Calculations on the gas-phase protolysis Ru(C2H5)Cp(CO)2 + CH3CH2OH → Ru(CH3CH2O)Cp(CO)2 + C2H6 with ωB97M-V//ωB97X-D3(BJ) (remark: this method missed its lab check on activation energies) yield an enthalpy of the singlet transition state relative to the separated reactants at 298 K of 207.1 kJ mol⁻¹.
With r2SCAN-D4//ωB97X-D3(BJ), we obtain for the gas-phase reaction MoCp2 + SiH3NHSiH3 → MoH(N(SiH3)2)Cp2 (second reactant: a molecular model of an imide bridge; surface modeled: silicon nitride) (remark: not checked against measurements) an activation enthalpy at 298 K relative to the separated reactants on the triplet surface of 99.3 kJ mol⁻¹.
Calculations on the gas-phase ligand-exchange reaction AlHF2 + SiH4 → AlH2F + SiH3F with CCSD(T)//ωB97X-D3(BJ) (remark: not checked against measurements; the saddle lies below the separated products) yield an enthalpy of the singlet transition state relative to the separated reactants at 298 K of 54.2 kJ mol⁻¹.
With PBE0-D3(BJ)//ωB97X-D3(BJ), we obtain for the gas-phase reaction W(OH)Cl4 + H2O → W(OH)2Cl3 + HCl (remark: the same calculation in ωB97M-V missed its lab check on activation energies; the saddle lies below the separated products; strong spin-orbit coupling is left out) a Δ‡H at 298 K (doublet PES, referenced to separated reactants) of -2.7 kJ mol⁻¹.